{"compound": "MnRu3Ge4", "space_group": "R3", "method": "DFT-PBEsol", "mass per unit volume [g cm⁻³]": 9.724, "average distance from each atom to its closest neighbor [angstrom]": 2.442, "lattice constant a [angstrom]": 6.775, "c lattice constant [angstrom]": 8.360, "mean distance between the manganese site and the 13 closest atoms [angstrom]": 2.737}
{"compound": "Mg₆Ag₂Ga", "space_group": "No. 164", "method": "PET-MAD-S 1.6 (machine-learned potential)", "Voigt–Reuss–Hill shear modulus [GPa]": 18.63, "Hill Young's modulus EH [GPa]": 50.12, "c11 [GPa]": 100.2, "c12 [GPa]": 44.02, "c13 [GPa]": 21.81, "c33 [GPa]": 110.4}
{"compound": "SrOsF₆", "space_group": "No. 166", "method": "r²SCANh", "cell volume per atom [Å³/atom]": 13.3}
{"compound": "ScAg₂O₄", "space_group": "No. 88", "system": "ε_[001] = +0.75%, uniaxial", "method": "DFT-PBEsol", "strain energy Es [meV/atom]": 0.359, "longitudinal stress in uniaxial tension (+) or compression (−) [GPa]": 1.454}